First-principles data

We ran r2SCAN-D4//ωB97X-D3(BJ) on the dissociative attachment process e + TeO2F2 → F⁻ + TeO2F in the gas phase (remark: not checked against measurements) and found that its thermochemical threshold Eth(0 K) is 0.11 eV.
When gaseous TaF5(OH2) (name: aquapentafluorotantalum) is calculated with PBE0-D3(BJ)//ωB97X-D3(BJ) (remark: not checked against measurements), the IP_vert is 13.53 eV, the IP_ad (cation rearranges during geometry optimization) is 11.65 eV, the vertical electron affinity (VEA) is 0.40 eV, the electron affinity (adiabatic) is 0.61 eV and the vertical detachment energy of the anion is 1.87 eV.
We ran r2SCAN-D4//PBE0-D3(BJ) on the gas-phase reaction GaEt3(SMe2) → GaEt3 + Me2S (remark: this method missed its lab check) and found that its reaction enthalpy for bond cleavage at 298 K is 59.3 kJ/mol.
When the gas-phase dissociative electron attachment e⁻ + AsH(vinyl) → AsH + C2H3⁻ is calculated with B2GP-PLYP-D3(BJ)//ωB97X-D3(BJ) (remark: not checked against measurements), the thermochemical threshold Eth(0 K) is 2.38 eV.
When the gas-phase bond fission of HNiPr2 yielding (CH3)2CHNHC(CH3)2 + H (parent molecule: diisopropylamine) is calculated with CCSD(T)//ωB97X-D3(BJ) (remark: not checked against measurements), the BDE(0 K) is 3.83 eV.
When the reaction Si-O + H2O → Si-OH + H-O of one molecule with one Si-O bond in amorphous Si2N2O (at one 1.63 Å bond picked for a low transition state, with the attacked Si bonded to 3 O and 1 N, and the leaving O to 2 Si at an angle of 120° to the bond) is calculated with transition-state theory on r2SCAN+rVV10 (remark: not checked against measurements; a learned potential made the glass; the attacked bond doesn't fully break; no tunnelling or back reaction), the log₁₀(k0/s⁻¹) at 25 °C, with the zero-point term absorbed into the prefactor k0 is 14.7, the decadic logarithm of the rate coefficient in s⁻¹ for a molecule in the site neighbouring the bond at 400 °C is 9.6, the log10 of the reaction rate per bond in s⁻¹ at 400 °C, in equilibrium with the gas at 1 bar is 6.0, the log₁₀(k0/s⁻¹) at 400 °C, with the zero-point term absorbed into the prefactor k0 is 13.7, the decadic logarithm of the rate coefficient in s⁻¹ for a molecule in the site neighbouring the bond at 900 °C is 11.0 and the log10 of the reaction rate per bond in s⁻¹ at 900 °C, in equilibrium with the gas at 1 bar is 5.7.
We ran r2SCAN on r2SCAN+rVV10 geometries on an unsupported (001) nanosheet comprising 2 cationic layers of orthorhombic Pca21-HfO2 (polar c axis, 1 F⁻ adsorbed on the positive surface and 1 O replaced by F on the negative surface per 26 Å² cell, faces labeled by the as-cut polarization) (remark: not checked against measurements; the film left that phase as it relaxed, and what it became depends on the search; rough, as the bare film leaves this phase) and found that its energy change ΔE on adding charges to the faces of the bare film by uptake of HF and loss of H2O (per pair, negative when favoured) is -1.709 eV.
We ran B2GP-PLYP-D3(BJ)//ωB97X-D3(BJ) on the gas-phase dissociation WFCl2 → WCl2 + F (remark: not checked against measurements; a ground state's spin is unsure) and found that its BDE(0 K) is 5.75 eV.
When GaN (wurtzite), Si content 6.25% of cation sites, compensating cation vacancies 2.08% of cation sites (relaxed lattice parameters and positions (zero stress), one Ga44Si3N48 SQS, no configurational averaging) is calculated with GGA-PBEsol (remark: not checked against measurements), the kt² is 1.6 %.
When SiC (P63mc) (4H polytype, in biaxial tension in (11-20), equal strains in the plane, free along its normal) is calculated with RPBE, the average in-plane true stress at 12% biaxial strain is 38.6 GPa, the average in-plane true stress at 14% biaxial strain is 40.4 GPa, the average in-plane true stress at 16% biaxial strain is 41.0 GPa, the average in-plane true stress at 18% biaxial strain is 40.6 GPa and the average in-plane true stress at 20% biaxial strain is 39.0 GPa.
When gaseous ZnMe2(NH3) (name: amminedimethylzinc) is calculated with ωB97X-D3(BJ), the distance between the central Zn atom and a coordinating C atom is 1.970 Å, the r(Zn-N) is 2.350 Å, the carbon–zinc–carbon angle is 162 deg and the C-Zn-N bond angle is 99 deg.
We ran r2SCAN+rVV10 on an unsupported w-GaN(0001) film (P6_3mc, 5 cation layers) (zero adsorbate coverage) (remark: not checked against measurements; it may have no barrier to the lower form; only metastable) and found that its interlayer separation Δz between cation planes 1 and 2 (plane 1 at the positive polar surface) is 2.621 Å, its interlayer separation Δz between cation planes 2 and 3 (plane 1 at the positive polar surface) is 2.579 Å, its interlayer separation Δz between cation planes 3 and 4 (plane 1 at the positive polar surface) is 2.581 Å and its interlayer separation Δz between cation planes 4 and 5 (plane 1 at the positive polar surface) is 2.601 Å.
When substitutional Cl at the O site in amorphous Al2O3 between two Mo(110) electrodes (distance to the outermost electrode plane 1.8 Å, interface 1, neighbours: 1 Al, 3 Mo, sheet density 8.9×10¹³ cm⁻²) is calculated with GGA-PBEsol (remark: one site in one model; includes another atom's leaving its site; includes a wider rearrangement of the stack; only its sign was checked against measurements), the ΔSBH for electrons (positive = increase in effective work function) is -0.58 eV.
When AlEt3 adsorbed on TiN(111), with a full layer of O in the places of the next N, and H on one O in three (molecularly adsorbed at 1.08 per nm²) is calculated with r2SCAN+rVV10 in VASP (remark: not checked against measurements; an idealized termination; counts from the monomer, though the vapour can be largely dimers), the adsorption energy (negative if bound) is -1.83 eV.
We ran HSE06 (relaxed in HSE06) on interstitial Cl in amorphous In-Zn-O with an In/Zn atomic ratio of 1/5 (at a site where it relaxes in charge state -1 to a chloride ion with Cl–Zn bond lengths of 2.35, 2.52 and 2.61 Å, Fermi level at the CBM, relative to ½Cl2) (remark: a learned potential made the glass; not checked against measurements; one site in one model) and found that its E_f (q = -1) is -0.55 eV.
We ran PBE0-D3(BJ) on the gas-phase reaction MoI4 + NH3 → MoI3(NH2) + HI (remark: not checked against measurements; the saddle lies below the separated products; the barrier from the reactants' complex may be much higher) and found that its single-step enthalpy barrier at 298 K from separated reactants is 62.1 kJ/mol and its entropy of the transition state relative to the separated reactants at 298 K and 1 bar, single step is -125 J/(mol K).
When a surface Mo atom (bonded to O and 10 Mo, and to N of the adsorbate; 1.1 Å below the adsorbate-free surface's top heavy atom) beside intact adsorbed benzotriazole on Mo(110) slab with a p(2×1) array of O adatoms in threefold-coordinated hollows (½ monolayer) (θ = 0.89 nm⁻²) is calculated with PBEsol ΔSCF on r2SCAN+rVV10 geometries (remark: its lab check passed, but had no case like this), the molybdenum 3d5/2 electron binding energy below the Fermi level after calibration against a single experimental peak is 228.01 eV and the binding energy offset of the molybdenum 3d5/2 photoemission peak from the substrate's own peak is 0.12 eV.
We ran transition-state theory on rev-vdW-DF2//r2SCAN+rVV10 (no better than guessing on published processes) on the initial uptake of Mo(CO)6 after the inhibitor benzotriazole (100 Pa; a layer with a one-molecule gap in each cell wherever it stays) on bare Mo(110) versus amorphous Si3N4 with 4.3 NH2 and 4.3 NH per nm² (precursor at 10 Pa) (remark: this method missed its lab check on sticking probabilities; first steps on ideal surfaces, not a film's selectivity; one patch of a glass that a learned potential made; the slab has a lower form; this approach missed its lab check on selectivity; uptake on Mo(110) may be too high; uptake on Si3N4 may be too high) and found that its log10[uptake rate on Mo(110) / uptake rate on Si3N4] at 150 °C is 15.0, its log10[uptake rate on Mo(110) / uptake rate on Si3N4] at 250 °C is 12.9 and its log10[uptake rate on Mo(110) / uptake rate on Si3N4] at 350 °C is 11.4.
When the intermediate in the aqueous cleavage of the Si-N bond of Si(NHSiH3)3-NH2 (a cluster model of silicon nitride) by F⁻ with NH4⁺ (3 further explicit waters, etchant at 1 mol/L, its parts already together, associative path; at this point: adduct) is calculated with ωB97M-V/SMD//B3LYP-D4, the WBI of the Si–N bond to the leaving group is 0.45, the intrinsic atomic orbital (IAO) charge on the Si center is 1.74 e, the leaving N atom charge (IAO) is -0.77 e and the Si-F WBO (newly formed bond) is 0.42.
When an unsupported Ø 0.44 nm nanowire with [2-1-10] axial orientation, made of hexagonal Os (No. 194) (3-atom repeat unit, axial transport at 300 K) is calculated with r2SCAN meta-GGA (remark: not checked against measurements; magnetic here, unlike the bulk, perhaps spuriously; another spin state competes), the ballistic quantum conductance at ΔEF = -0.2 eV is 2.04 G₀, the ballistic quantum conductance at ΔEF = -0.1 eV is 1.91 G₀, the ballistic quantum conductance at ΔEF = +0.1 eV is 2.27 G₀ and the ballistic quantum conductance at ΔEF = +0.2 eV is 2.85 G₀.
We ran GGA-PBEsol on tetragonal SrPd2P2 (No. 139) (r²SCAN geometry) and found that its ballistic conductance per unit area across the (001) plane is 0.644 ×10¹⁵ S/m², its ballistic conductance per unit area across the (100) plane is 0.481 ×10¹⁵ S/m², its ballistic conductance per unit area across the (110) plane is 0.487 ×10¹⁵ S/m², its ballistic conductance per unit area across the (101) plane is 0.517 ×10¹⁵ S/m² and its ballistic conductance per unit area across the (111) plane is 0.501 ×10¹⁵ S/m².
We ran r2SCAN-D4//ωB97X-D3(BJ) on the gas-phase reaction Hf(CH3O)(MeCp)2(CH3) + C6H5OH → Hf(OC6H5)(CH3O)(MeCp)2 + CH4 (second reactant: a molecular model of a phenolic hydroxyl; surface modeled: an oxidised carbon mask, or a resist) (remark: not checked against measurements) and found that its reaction enthalpy ΔHr (298 K) is -181.8 kJ/mol.
When BaHg (Pm-3m) (r2SCAN structure) is calculated with r2SCAN + Boltzmann transport with a constant mean free path (remark: this method missed its lab check; the mean Hall coefficient's sign depends on the scattering that is assumed), the initial slope dρ_H/dB of the ordinary Hall resistivity at 295 K (negative if electron-like) is 1.62 ×10⁻¹⁰ m³/C.
When the band of the antisymmetric deformation of CH3 bonded to O (6 modes per cell) at the reacting site after the step N-H* + Hf(OMe)4 → N-Hf(OMe)3* + MeOH on β-Si3N4(0001) with NH2 and NH coverages of 6.0 and 6.0 nm⁻² (1.5 nm² supercell) is calculated with r2SCAN+rVV10 (remark: not checked against measurements; the product may have lower forms), the integrated IR absorption intensity per cell, polarised along the surface normal is 4.2 km/mol.